DFT results

Calculations on the gas-phase dissociative electron attachment e⁻ + LaMeCl2 → LaMeCl⁻ + Cl with B2GP-PLYP-D3(BJ)//ωB97X-D3(BJ) (remark: not checked against measurements) yield a thermochemical reaction threshold ΔE(0 K) of 4.22 eV.

With r2SCAN+rVV10, we obtain for indium-doped wurtzite GaN (16.7% of cation sites) ((0001) layer biaxially strained by -3%, one quasi-random Ga40In8N48 structure, one polar domain) (remark: this method missed its lab check) an effective thin-film piezoelectric coefficient d33,f (substrate-clamped, along the surface normal) of 1.30 pm/V.

Calculations on the reaction Ru(EtCp)2 → Ru(EtCp)* + EtCp* (Ru(EtCp)2 = bis(ethylcyclopentadienyl)ruthenium) on (2×2)-O/Ru(0001) with 1/4 ML of O at hcp sites (1.01 nm² surface unit cell, gas-phase pressure of 10 Pa) with transition-state theory on optB88-vdW//r2SCAN+rVV10 (remark: r2SCAN+rVV10 missed its lab check on sticking probabilities; a structure isn't fully relaxed; crowded by its periodic images; the product can fall back, so it assumes a further step that takes 1 s; the saddle may be that of another motion; with estimated vibrations) yield a log10(net TOF / s⁻¹) at 150 °C, without competing reactions of -6.8, a log10(net TOF / s⁻¹) at 250 °C, without competing reactions of -3.9, a log10(net TOF / s⁻¹) at 350 °C, without competing reactions of -4.9 and a log10(net TOF / s⁻¹) at 450 °C, without competing reactions of -6.1.

With r2SCAN+rVV10, we obtain for polar orthorhombic (Pca21) Hf0.5Zr0.5O2 with Sr on 3.12% of the cation sites and compensating vacancies on 1.56% of the O sites ((111) film at 0% biaxial strain, one quasi-random Zr16Hf15SrO63 cell, single domain, axis 1 the long one and 3 along the polarization as counted from fluorite) (remark: not checked against measurements) an e33 of -1.49 C/m², an e31 of -1.44 C/m², an e32 of -1.72 C/m², an e15 of -0.23 C/m² and an e24 of 0.61 C/m².

With r²SCAN, we obtain for wz-AlN:Be,Ti with 12.5% Be and 12.5% Ti as percentages of all cation sites (zero stress, one Al36Be6Ti6N48 special quasirandom structure (SQS)) a static dielectric constant perpendicular to c at fixed strain of 9.56 and a clamped static relative permittivity along the c axis of 12.92.

With RPBE + dilute-defect thermodynamics, we obtain for the point defect Al_Pd in AlPd (P213) (remark: not checked against measurements) a low-temperature effective formation energy at exact stoichiometry of 1.45 eV.

With r2SCAN with HSE06 band edges, we obtain for the point defect Y_Ta in B-O5Ta2 (remark: a further charge may be stable) a maximum stable charge state of 0.00 e and a q_min (lowest stable charge state) of -2 e.

Calculations on the gas-to-solid reaction forming one TiSi2(s) from TiBr4(g) and 4/3 Si3H8(g), with 2 SiBr2(g) and 16/3 H2(g) as by-products with RPBE//rev-vdW-DF2 (remark: this method missed its lab check, putting depositions too far uphill) yield a reaction energy from total electronic energies of 2.66 eV, a ΔG_rxn (200 °C, each gas at 1 bar) of -0.29 eV, a ΔG_rxn (300 °C, each gas at 1 bar) of -0.84 eV and a ΔG_rxn (400 °C, each gas at 1 bar) of -1.39 eV.